First-principles data

## H2 dissociation (H2* → 2 H*) on Ir(211) with 2.2 preadsorbed Cp ligands per nm², 1.82 nm² of surface per periodic cell
r2SCAN+rVV10//rev-vdW-DF2 results
remark: the same calculation in rev-vdW-DF2 missed its lab check on clean surfaces' barriers; the saddle is mainly another motion than the bond's breaking; the clean surface's value is doubtful; the clean surface's cell may differ in width
change in apparent activation energy relative to the clean surface, both measured from the gas phase: -0.03 eV

## the reaction HCl* → Cl* + H* on Si-terminated NbSi2(10-12) precovered with 3.9 SiCl per nm², 1.53 nm² cell
rev-vdW-DF2 results
remark: this method missed its lab check on clean surfaces' barriers; the clean surface's value is doubtful
change in apparent activation energy relative to the clean surface, both measured from the gas phase: 0.15 eV

## surface reaction CH3CH(CH3)OH_ads → CH3C(CH3)OH_ads + H_ads on Ru(0001) with 2.9 × 10¹⁴ cm⁻² of preadsorbed CH2CHCH2, 1.02 nm² of surface per periodic cell
r2SCAN+rVV10//rev-vdW-DF2 results
remark: the same calculation in rev-vdW-DF2 missed its lab check on clean surfaces' barriers; it binds differently on the clean surface
change in apparent activation energy relative to the clean surface, both measured from the gas phase: 0.43 eV

## AlCl3* → AlCl2* + Cl* on Al/Sc-terminated Al3Sc(111) with 2.5 Me-amd per nm², 2.03 nm² cell, Me-amd: N,N'-dimethylacetamidinate
optB88-vdW//rev-vdW-DF2 results
remark: the same calculation in rev-vdW-DF2 missed its lab check on clean surfaces' barriers; the saddle has no imaginary mode on a rigid slab; the layer rearranges into a higher form than its reference, and a lower one may exist; the clean surface's cell may differ in width
change in apparent activation energy relative to the clean surface, both measured from the gas phase: 0.25 eV

## reaction Si3H8* → SiH3SiH2* + SiH3* on Si-terminated MnP-type RhSi(011) (axes b < a < c) precovered with 4.4 PF3 per nm², 1.58 nm² of surface per periodic cell
RPBE//rev-vdW-DF2 results
remark: only an estimate, as no saddle converged; it binds differently on the clean surface; the clean surface's value is doubtful
change in apparent activation energy relative to the clean surface, both measured from the gas phase: 0.69 eV

## the reaction MoF5* + H* → MoF4* + HF* on Si-terminated Mo3Si(110) precovered with 14.8 H per nm², 1.35 nm² cell
RPBE//rev-vdW-DF2 results
remark: the layer rearranges into a higher form than its reference, and a lower one may exist; only an estimate, as no saddle converged
change in apparent activation energy relative to the clean surface, both measured from the gas phase: 0.98 eV

## the reaction AlI3* → AlI2* + I* on Al-terminated Al3Ta(110) precovered with 7.2 Br per nm², 1.4 nm² cell
RPBE//rev-vdW-DF2 results
remark: the layer has a lower arrangement that the search missed; the surface itself rearranges; counts from the reactant's rearranged layer; may include a further rebuilding of the surface; it binds differently on the clean surface
change in apparent activation energy relative to the clean surface, both measured from the gas phase: 2.18 eV

## reaction Ru(C6H6)(chd)* → Ru(cyclo[CH2CHCHCHCHCH])(C6H6)* + H* on Al-terminated RuAl(100) precovered with 16.1 H per nm², 1.61 nm² cell, chd: 1,3-cyclohexadiene
optB88-vdW//rev-vdW-DF2 results
remark: the same calculation in rev-vdW-DF2 missed its lab check on clean surfaces' barriers; DFT didn't follow the whole path; it binds differently on the clean surface
change in apparent activation energy relative to the clean surface, both measured from the gas phase: 0.06 eV

## the reaction Mo((CH3)3CN)2(N(CH3)2)2* → Mo((CH3)3CN)(N(CH3)2)2* + (CH3)3CN* on Si-terminated tetragonal MoSi2(112) precovered with 2.4 N(CH3)2 per nm², 1.65 nm² cell
rev-vdW-DF2 results
remark: this method missed its lab check on clean surfaces' barriers; the surface itself rearranges; the layer rearranges into a higher form than its reference, and a lower one may exist; the clean surface was searched harder than the layer; it binds differently on the clean surface; the clean surface's value is doubtful
change in apparent activation energy relative to the clean surface, both measured from the gas phase: 1.28 eV

## reaction N2H4* → 2 NH2* on Rh(111) precovered with 1.3 hfac per nm², 1.57 nm² cell, hfac: hexafluoroacetylacetonate
rev-vdW-DF2 results
remark: this method missed its lab check on clean surfaces' barriers; the clean surface's cell may differ in width
change in apparent activation energy relative to the clean surface, both measured from the gas phase: -0.37 eV

## reaction SiH3N(CH3)2* → N(CH3)2* + SiH3* on Si-terminated PtSi(011) (axes b < a < c) precovered with 6.3 Cl per nm², 1.58 nm² of surface per periodic cell
r2SCAN+rVV10//rev-vdW-DF2 results
remark: the same calculation in rev-vdW-DF2 missed its lab check on clean surfaces' barriers; the surface itself rearranges; it binds differently on the clean surface
change in apparent activation energy relative to the clean surface, both measured from the gas phase: 2.00 eV

## reaction Co(Me-amd)2* → Co(CH3NC(CH2)NCH3)(Me-amd)* + H* on Si-terminated CoSi2(111) precovered with 16.1 Si per nm², 1.49 nm² cell, Me-amd: N,N'-dimethylacetamidinate
rev-vdW-DF2 results
remark: this method missed its lab check on clean surfaces' barriers; the clean surface was searched harder than the layer
change in apparent activation energy relative to the clean surface, both measured from the gas phase: 0.91 eV

## the reaction chd* → cyclo[CH2CHCHCHCHCH]* + H* on Mo(110) precovered with 1.7 C6H6 per nm², 1.75 nm² cell, chd: 1,3-cyclohexadiene
rev-vdW-DF2 results
remark: this method missed its lab check on clean surfaces' barriers; the clean surface's cell may differ in width
change in apparent activation energy relative to the clean surface, both measured from the gas phase: 0.17 eV

## the reaction TiCl4* → TiCl3* + Cl* on Al-terminated γ-TiAl(110) precovered with 3.7 CH3CH(CH2)CH3 per nm², 1.37 nm² cell
optB88-vdW//rev-vdW-DF2 results
remark: the same calculation in rev-vdW-DF2 missed its lab check on clean surfaces' barriers; the barrier may be too high, as the path starts above the reactants' lowest state; the surface itself rearranges; the layer rearranges into a higher form than its reference, and a lower one may exist; may include a further rebuilding of the surface
change in apparent activation energy relative to the clean surface, both measured from the gas phase: 1.38 eV

## splitting of surface-bound WOF4 into adsorbed WOF3 and one fluorine adatom on the silicon-terminated (112) face of tetragonal WSi2 precovered with 18.5 tungsten atoms per square nanometer, 1.24 nm² of surface per periodic cell
RPBE//rev-vdW-DF2 results
remark: the layer is metastable; only an estimate, as no saddle converged; it binds differently on the clean surface; the clean surface's value is doubtful; the top lies below the separated reactants or products
change in apparent activation energy relative to the clean surface, both measured from the gas phase: -4.59 eV

## RhCl3* + H* → RhCl2* + HCl* step on the (110) surface of RhAl, Al/Rh-terminated and precovered with 11.9 H per nm², 1.01 nm² of surface per periodic cell
optB88-vdW//rev-vdW-DF2 results
remark: the same calculation in rev-vdW-DF2 missed its lab check on clean surfaces' barriers; the layer rearranges into a higher form than its reference, and a lower one may exist; the clean surface's value is doubtful
change in apparent activation energy relative to the clean surface, both measured from the gas phase: 1.51 eV

## the reaction SiH2Cl2* → SiHCl2* + H* on Si-terminated TaSi2(10-12) precovered with 3.9 N(CH3)2 per nm², 1.53 nm² cell
RPBE//rev-vdW-DF2 results
remark: the layer rearranges into a higher form than its reference, and a lower one may exist; getting through the layer probably has a higher barrier; it binds differently on the clean surface
change in apparent activation energy relative to the clean surface, both measured from the gas phase: 1.15 eV

## reaction Ti(N(CH3)2)3(Cp)* → Ti(N(CH3)2)3* + (Cp)* on Si-terminated C54-TiSi2(111) precovered with 17.6 Ti per nm², 1.82 nm² of surface per periodic cell
rev-vdW-DF2 results
remark: this method missed its lab check on clean surfaces' barriers; the program warned about an electronic state; it binds differently on the clean surface
change in apparent activation energy relative to the clean surface, both measured from the gas phase: -3.49 eV

## the reaction Ti(N(CH3)2)2Cl2* + H* → Ti(N(CH3)2)Cl2* + HN(CH3)2* on Al-terminated Al3Ti(110) precovered with 17.1 H per nm², 1.4 nm² cell
rev-vdW-DF2 results
remark: this method missed its lab check on clean surfaces' barriers; the surface itself rearranges; the layer rearranges into a higher form than its reference, and a lower one may exist; the search may have missed a lower arrangement of the layer
change in apparent activation energy relative to the clean surface, both measured from the gas phase: 1.04 eV

## dissociation of IrCl(CO)3* into IrCl(CO)2* and CO* on the Al/Ir-terminated IrAl(110) surface precovered with 15.6 Ir atoms per nm², 1.02 nm² of surface per periodic cell
RPBE//rev-vdW-DF2 results
remark: the barrier may be far too high, as the path may not begin at the reactant's lowest pose; the clean surface's value is doubtful
change in apparent activation energy relative to the clean surface, both measured from the gas phase: -0.46 eV

## reaction Ni(iPr-amd)2* → Ni(iPr-amd)* + iPr-amd* on Ni/Si-terminated NiSi(111) precovered with 2.6 H per nm², 1.54 nm² cell, iPr-amd: N,N'-diisopropylacetamidinate
r2SCAN+rVV10//rev-vdW-DF2 results
remark: the same calculation in rev-vdW-DF2 missed its lab check on clean surfaces' barriers; the layer rearranges into a higher form than its reference, and a lower one may exist; the clean surface was searched harder than the layer; it binds differently on the clean surface; the clean surface's value is doubtful
change in apparent activation energy relative to the clean surface, both measured from the gas phase: -0.71 eV

## elementary step SiH3Cl* → SiH3* + Cl* on the Co/Si-terminated CoSi(100) surface precovered by 0.6 iPr-dad nm⁻², 1.56 nm² cell, iPr-dad: 1,4-diisopropyl-1,4-diazabutadiene
RPBE//rev-vdW-DF2 results
remark: the clean surface's value is doubtful; the clean surface's cell may differ in width
change in apparent activation energy relative to the clean surface, both measured from the gas phase: 0.08 eV

## SiH3Cl* → SiH3* + Cl* over RuSi(110) in the CsCl structure type, Ru/Si-terminated, carrying 16.5 Ru/nm², 0.97 nm² of surface per periodic cell
optB88-vdW//rev-vdW-DF2 results
remark: the same calculation in rev-vdW-DF2 missed its lab check on clean surfaces' barriers; the surface itself rearranges; the program warned about an electronic state; only an estimate, as no saddle converged; a reactant or product has no intact minimum; it binds differently on the clean surface
change in apparent activation energy relative to the clean surface, both measured from the gas phase: 0.40 eV

## the reaction SiH2I2* → SiH2I* + I* on Si-terminated NiSi2(111) precovered with 5.2 CH2CHCH2 per nm², 1.15 nm² cell
optB88-vdW//rev-vdW-DF2 results
remark: the same calculation in rev-vdW-DF2 missed its lab check on clean surfaces' barriers; the layer has a lower arrangement that the search missed; the barrier may be too high, as the path starts above the reactants' lowest state; the surface itself rearranges; the layer rearranges into a higher form than its reference, and a lower one may exist; the search may have missed a lower arrangement of the layer; only an estimate, as no saddle converged; it binds differently on the clean surface
change in apparent activation energy relative to the clean surface, both measured from the gas phase: 1.46 eV

## reaction AlH(CH3)2* → Al(CH3)2* + H* on Al-terminated θ-CuAl2(001) precovered with 1.1 iPr-amd per nm², 1.83 nm² cell, iPr-amd: N,N'-diisopropylacetamidinate
optB88-vdW//rev-vdW-DF2 results
remark: the same calculation in rev-vdW-DF2 missed its lab check on clean surfaces' barriers; the clean surface's cell may differ in width
change in apparent activation energy relative to the clean surface, both measured from the gas phase: -0.04 eV

## surface Ni(CO)4 splitting into Ni(CO)3 and CO, all adsorbed, on Al/Ni-terminated NiAl(110) precovered with 5.3 CH3 per nm², 0.94 nm² of surface per periodic cell
RPBE//rev-vdW-DF2 results
remark: the clean surface was searched harder than the layer; the clean surface's value is doubtful
change in apparent activation energy relative to the clean surface, both measured from the gas phase: 0.90 eV